DFT results

[r2SCAN+rVV10] Pb3MgS4 (space group R-3m): theoretical bandgap energy = 0.52 eV
[DFT-HSE06] Sr3GeI2 (space group C2/m): theoretical bandgap energy = 1.03 eV
[DFT-HSE06] half-Heusler ScAuSn (space group F-43m): theoretical bandgap energy = 0.31 eV
[DFT-r2SCAN] VMo3C3 (space group Pm-3m): theoretical bandgap energy = 0.00 eV